Calculated properties

| Formula | Symmetry | Case | Functional | Remark | Result | measured |
|---|---|---|---|---|---|---|
| NbLiCl6 | R-3 | Nb-site W (W_Nb), on 1 of 4 sublattice sites | DFT (r2SCAN) | - | calculated widest gap near the Fermi level 1.947 eV; calculated gap between filled and empty levels 0.000 eV | - |
| AlGa4Pt3La2 | P-4m2 | - | DFT-PBEsol | - | density of states within about 0.4 eV of the Fermi level 0.576 states/eV per atom | - |
| PdNb8(001) surface | Fmmm | t_film = 6.9 Å | hybrid DFT (HSE06) | doubtful: it includes the strain energy of another functional's geometry | surface energy 2.7 J/m² | - |
| Sb2OSSe | C2/m | - | MACE-MPA-0+D3(BJ) (machine-learned potential) | - | shear modulus (Hill average) 15.80 GPa; Young's modulus (Hill average) 40.48 GPa; Poisson's ratio (Hill average) 0.281 | - |
| Ga5Al3As2Sb6 | Pm | neutral Al vacancy (next to 2 As and 2 Sb), 32-atom cell, from the pure elements | DFT (r2SCAN) | doubtful | formation energy 3.0 eV | - |
| CsCu4S3 | P4/mmm | - | DFT (r2SCAN) | - | density of states within about 0.4 eV of the Fermi level 0.512 states/eV per atom | - |
| Al2Pt4ScY | P-6m2 | neutral Pt vacancy defect (Vac_Pt) (next to 3 Al, 4 Pt, 3 Sc and 1 Y), 32 atoms per supercell, pure elements as reference | DFT (r2SCAN) | - | formation energy 2.5 eV | - |
| zinc-blende InP | F-43m | - | TM | - | calculated widest gap near the Fermi level 0.790 eV; calculated gap between filled and empty levels 0.790 eV | band gap = 1.34 eV (zinc blende, 300 K) |
| SnPdS4 | C2/m | S-site Br (Br_S) (next to 1 Pd and 2 Sn), on 1 of 36 sublattice sites | rVV10 | - | net spin moment of the cell 1 μB; largest spin moment on one atom 0.331 μB | - |
| Ga4NP2As | P-4m2 | As-site Si (Si_As), on 1 of 4 sublattice sites | DD-r2SCANH | - | calculated gap between filled and empty levels 0.000 eV; largest spin moment on one atom 0.169 μB | - |
| ScZr3Zn8 | P3m1 | neutral Zn-on-Zr antisite (next to 3 Sc, 12 Zn and 1 Zr), 36-atom cell | hybrid DFT (HSE06) | - | density of states within about 0.4 eV of the Fermi level 0.584 states/eV per atom | - |
| Ga4Ba9(101) surface | I4/m | t_film = 10.4 Å | hybrid DFT (HSE06) | - | work function 2.3 eV | - |
| GaFeV2 | Ama2 | neutral antisite vanadium on the Ga sublattice, calculated in a cell of 32 atoms | hybrid DFT (HSE06) | - | density of states within about 0.4 eV of the Fermi level 0.470 states/eV per atom | - |
| InAuCa | Pnma | In-site Pb (Pb_In), x_Pb = 25% | LDA (VWN) | - | density of states within about 0.4 eV of the Fermi level 0.472 states/eV per atom | - |
| GaNi2Ti | P4/mmm | neutral antisite Ga on the Ni sublattice (Ga_Ni), calculated in a cell of 32 atoms | DFT (r2SCAN) | - | density of states within about 0.4 eV of the Fermi level 0.643 states/eV per atom | - |
| WTa4 | I4/m | - | DFT (r2SCAN) | - | density of states within about 0.2 eV of the Fermi level 0.998 states/eV per atom | - |